Calculated properties

At the SOGGA level, tetragonal Ba4Sn3O10 (barium tin oxide) (I4/mmm) (remark: doubtful) shows a hole mass (harmonic mean over directions) of 1.363 m_e.
At the HSE06 level, infinite-layer CuSrO2 (+6.75% shear deformation between [110] and [001]) shows a density of states within about 0.2 eV of the Fermi level of 0.140 states/eV per atom, an energy relative to the unstrained cell of 9.532 meV/atom and a shear stress of 3.441 GPa.
According to PBEsol, cubic Ru3PdAl4 intermetallic (Im-3m) has a formation energy of -0.8 eV/atom.
At the PBEsol level, monoclinic Rb2SnZn2Te4 (rubidium tin zinc telluride) (C2/m) (remark: doubtful) shows a static dielectric constant of 20.